{"formula": "freestanding (001)-oriented antipolar Pbca ZrO2 thin film with a thickness of 6 cation layers", "case": "Gd one cation layer below the outermost, 2 Gd-for-Zr substitution and 1 missing O per 53 Å² cell, nothing adsorbed, axes of the 10.1 × 5.3 × 5.1 Å cell", "xc": "PBEsol on r2SCAN+rVV10 geometries", "remark": "the same calculation in r2SCAN+rVV10 missed its lab check; the doped film is only metastable with the dopants in the middle; includes a rearrangement of a face with the dopants in the middle", "segregation energy (mid-film reference, negative values favorable) [eV per Gd]": -0.639}
{"formula": "vacuum-separated HfO2 (111) slab containing 6 cation planes and constructed from the non-centrosymmetric orthorhombic structure (space group Pca2_1)", "case": "polar axis c, 1 OH⁻ on the positive face and 1 H⁺ on the negative face, with 2 Gd for Hf and 1 O vacancy per 45 Å² cell, dopants in the outermost cation layer at the positive face", "xc": "LDA on r2SCAN+rVV10 geometries", "remark": "the same calculation in r2SCAN+rVV10 missed its lab check; includes a lasting rearrangement of the host; the doped film is only metastable with the dopants in the middle", "segregation energy (mid-film reference, negative values favorable) [eV per Gd]": -1.193}